Calculated properties

- Nb₄Fe₄Ru₄Al₃Ga (P4̄3m): r²SCAN formation energy -0.4 eV per atom
- Ba2AuIn7 (P-4m2): MS0 (remark: doubtful: it includes the strain energy of another functional's geometry) formation energy -0.5 eV per atom
- NbSiC₂ (R3m): r2SCAN+rVV10 volume 13 Å³ per atom
- NbWFe₂Co₈ (P4̄m2): N12 magnetic moment 0.9 μB per atom
- Pr2O2S (P-3m1), +1.5% biaxial strain in the (11-20) plane: GGA-PBEsol magnetic moment 0.8 μB per atom
- Ba₃SrPd₄Te₄ (C2), under biaxial strain of -0.75% in the (010) plane: r²SCAN calculated smallest direct gap 0.641 eV
- CsCl-type RuGa, under biaxial strain of +0.75% in the (001) plane: HSE density of states within about 0.2 eV of the Fermi level 0.505 states/eV per atom, mean Fermi velocity 9.102 10⁵ m/s, energy relative to the unstrained cell -0.662 meV/atom, mean in-plane stress, positive in tension 1.950 GPa
- Y2Cu2In (P4/mbm), +0.8% uniaxial strain along [110]: GGA-PBEsol density of states within about 0.2 eV of the Fermi level 0.776 states/eV per atom, energy relative to the unstrained cell 0.349 meV/atom, uniaxial stress, positive in tension 0.643 GPa
- GeSe2 (Fdd2), +5.4% shear strain between [100] and [010]: GGA-PBEsol hole mass (harmonic mean over directions) 2.102 m_e, energy relative to the unstrained cell 3.157 meV/atom, shear stress 0.643 GPa
- MgZr₂N (C2/m): PET-OMat-S (machine-learned potential) (remark: doubtful) volume 18 Å³ per atom
- Cs₂NaNF₆ (Fm3̄m), at a pressure of 9 GPa: WC calculated band gap 3.0 eV
- CsCl-type barium oxide: HISS+SOC calculated band gap 3.8 eV; vs experimental value: BaO (Fm-3m): band gap 3.9 eV